DFT results

Q: What does r²SCAN with spin-orbit coupling give for antifluorite Rb2O?
A: The r2SCAN spin splitting at the valence band maximum is 0.000 meV, the Rashba parameter at the VBM (r2SCAN) is 0.00 eV Å, the spin splitting at the bottom of the conduction band with the r2SCAN meta-GGA is 0.000 meV, the Rashba parameter at the conduction band minimum (r2SCAN) is 0.00 eV Å and the r2SCAN VBM valley splitting is 0.000 meV.